Simulation summary

- gaseous TaO(OMe)2, name: dimethoxooxotantalum: PBE0-D3(BJ)//ωB97X-D3(BJ) (remark: not checked against measurements) vertical ionisation energy (VIE) 7.76 eV, adiabatic ionization potential 7.22 eV, vertical first electron affinity 0.80 eV, EA_adiab 0.90 eV, vertical detachment energy of the anion 1.03 eV
- gaseous FeCl2(CO)3, name: tricarbonyldichloroiron: B2GP-PLYP-D3(BJ)//ωB97X-D3(BJ) (remark: not checked against measurements; a ground state's spin is unsure) vertical ionisation energy (VIE) 9.03 eV, adiabatic ionization potential 8.71 eV
- gaseous ZrCl, name: zirconium monochloride: ωB97M-V//ωB97X-D3(BJ) (remark: a ground state's spin is unsure) vertical ionisation energy (VIE) 6.63 eV
- gaseous W(CO)2(PH3), name: dicarbonyl(phosphine)tungsten: r2SCAN-D4//ωB97X-D3(BJ) (remark: not checked against measurements) vertical ionisation energy (VIE) 7.29 eV, vertical first electron affinity 1.47 eV, EA_adiab 1.56 eV, vertical detachment energy of the anion 1.59 eV
- gaseous Si(iPr)Cl3, name: trichloro(isopropyl)silane: B2GP-PLYP-D3(BJ)//ωB97X-D3(BJ) (remark: not checked against measurements) vertical ionisation energy (VIE) 10.70 eV, adiabatic ionization potential 9.72 eV, vertical detachment energy of the anion 2.40 eV
- gaseous InCl2(OCH2CF3), name: dichloro(2,2,2-trifluoroethoxo)indium: B2GP-PLYP-D3(BJ)//ωB97X-D3(BJ) (remark: not checked against measurements) vertical ionisation energy (VIE) 10.97 eV, adiabatic ionization potential 9.97 eV, vertical first electron affinity 0.80 eV, EA_adiab 2.37 eV, vertical detachment energy of the anion 3.53 eV
- gaseous SeI4, name: selenium tetraiodide: B2GP-PLYP-D3(BJ)//ωB97X-D3(BJ) (remark: not checked against measurements) vertical ionisation energy (VIE) 8.30 eV, AIE (cation rearranges) 7.62 eV, adiabatic electron affinity (rearranged anion) 3.78 eV
- gaseous [AlMe2Cl]2, name: chlorodimethylaluminium dimer: ωB97M-V//ωB97X-D3(BJ) vertical ionisation energy (VIE) 9.80 eV, adiabatic ionization potential 8.89 eV
- gaseous BiOCl, name: chlorooxobismuth: B2GP-PLYP-D3(BJ)//ωB97X-D3(BJ) (remark: not checked against measurements) vertical ionisation energy (VIE) 10.24 eV, adiabatic ionization potential 9.80 eV, vertical first electron affinity 1.65 eV, EA_adiab 1.99 eV, vertical detachment energy of the anion 2.00 eV
- gaseous IrF6, name: iridium hexafluoride: B2GP-PLYP-D3(BJ)//ωB97X-D3(BJ) (remark: not checked against measurements) vertical ionisation energy (VIE) 12.78 eV, adiabatic ionization potential 12.84 eV
- gaseous RuS3, name: ruthenium trisulfide: CCSD(T)//ωB97X-D3(BJ) (remark: not checked against measurements; spin-contaminated) vertical ionisation energy (VIE) 9.58 eV
- gaseous GeH2(iPr), name: dihydrido(isopropyl)germanium: CCSD(T)//ωB97X-D3(BJ) (remark: not checked against measurements) vertical ionisation energy (VIE) 7.93 eV, adiabatic ionization potential 7.10 eV, vertical first electron affinity 0.92 eV, EA_adiab 1.53 eV, vertical detachment energy of the anion 2.04 eV
- gaseous V(OH)4, name: tetrahydroxovanadium: B2GP-PLYP-D3(BJ)//ωB97X-D3(BJ) (remark: not checked against measurements) vertical ionisation energy (VIE) 8.05 eV, adiabatic ionization potential 7.51 eV, vertical first electron affinity 0.38 eV, EA_adiab 1.30 eV, vertical detachment energy of the anion 2.03 eV
- gaseous AlMe(NH2), name: amido(methyl)aluminium: ωB97M-V//ωB97X-D3(BJ) (remark: not checked against measurements) vertical ionisation energy (VIE) 7.14 eV, adiabatic ionization potential 6.24 eV, vertical first electron affinity 0.68 eV, EA_adiab 0.99 eV, vertical detachment energy of the anion 1.21 eV
- gaseous SnH3(NCO), name: trihydrido(isocyanato)tin: CCSD(T)//ωB97X-D3(BJ) (remark: not checked against measurements) vertical ionisation energy (VIE) 10.62 eV, adiabatic ionization potential 10.18 eV, EA_adiab 0.52 eV, vertical detachment energy of the anion 2.30 eV
- gaseous GaMe(OH)2, name: dihydroxo(methyl)gallium: PBE0-D3(BJ)//ωB97X-D3(BJ) (remark: not checked against measurements) vertical ionisation energy (VIE) 10.65 eV, adiabatic ionization potential 9.91 eV, EA_adiab 0.19 eV, vertical detachment energy of the anion 1.20 eV
- gaseous BS, name: boron monosulfide: CCSD(T)//ωB97X-D3(BJ) (remark: not checked against measurements) vertical ionisation energy (VIE) 11.40 eV, adiabatic ionization potential 11.19 eV, vertical first electron affinity 2.18 eV, vertical detachment energy of the anion 2.38 eV
- gaseous Ta(NtBu), name: (tert-butylimido)tantalum: CCSD(T)//ωB97X-D3(BJ) (remark: not checked against measurements) vertical ionisation energy (VIE) 6.92 eV
- gaseous MoO, name: molybdenum monoxide: B2GP-PLYP-D3(BJ)//ωB97X-D3(BJ) (remark: not checked against measurements; spin-contaminated) vertical ionisation energy (VIE) 7.60 eV
- gaseous ZrCl(OMe)2, name: chlorodimethoxozirconium: CCSD(T)//ωB97X-D3(BJ) (remark: not checked against measurements) vertical ionisation energy (VIE) 6.70 eV, adiabatic ionization potential 6.49 eV, vertical first electron affinity 0.61 eV, EA_adiab 0.68 eV, vertical detachment energy of the anion 0.70 eV
- gaseous ReO3(OMe), name: methoxotrioxorhenium: ωB97M-V//ωB97X-D3(BJ) (remark: not checked against measurements) vertical ionisation energy (VIE) 11.74 eV, adiabatic ionization potential 11.20 eV, EA_adiab 1.56 eV
- gaseous WBr2, name: tungsten dibromide: CCSD(T)//ωB97X-D3(BJ) (remark: not checked against measurements) vertical ionisation energy (VIE) 8.01 eV, adiabatic ionization potential 7.84 eV, vertical first electron affinity 1.89 eV
- gaseous OsI4, name: osmium tetraiodide: PBE0-D3(BJ)//ωB97X-D3(BJ) (remark: not checked against measurements) vertical ionisation energy (VIE) 7.89 eV, EA_adiab 3.21 eV
- gaseous CI2, name: diiodomethylene: CCSD(T)//ωB97X-D3(BJ) vertical ionisation energy (VIE) 8.67 eV, adiabatic ionization potential 8.15 eV